{"compound": "clean a-HfO2 slab", "system": "O atom (in C2H3O2; bonded to C, and to Hf of the surface) of reacted acetic acid (split into C2H3O2 (on Hf) and H (on O)), 0.84 nm⁻² coverage", "method": "r2SCAN ΔSCF on r2SCAN+rVV10 geometries", "remark": "its lab check passed, but had no case like this; one small patch, and a learned potential made the glass; other products may be lower", "EB(O 1s) (adsorbate-free surface E_vac = 0, calibrated to one experimental line) [eV]": 537.11, "O 1s binding energy shift relative to the substrate peak [eV]": 1.50, "ΔBE_initial(O 1s) vs. substrate peak [eV]": 0.55, "screening component of the substrate-referenced oxygen 1s binding-energy shift [eV]": 0.95}
{"compound": "amorphous SiO2 with 4.1 F per nm²", "system": "O atom (bonded to H and P; donating an H bond to F) of intact adsorbed BuPO3H2, coverage 0.69 per nm²", "method": "HSE06 ΔSCF on r2SCAN+rVV10 geometries", "remark": "its lab check passed, but had no case like this; one small patch, and a learned potential made the glass; the surface is metastable, as it has a lower form", "EB(O 1s) (adsorbate-free surface E_vac = 0, calibrated to one experimental line) [eV]": 540.45, "O 1s binding energy shift relative to the substrate peak [eV]": 1.65}